Within PET-OMat-S (machine-learned potential), Al$_2$C$_2$MnMo$_3$ in P3m1, No. 156 is found to have a ΔH$_f$ of -0.20 eV atom⁻¹.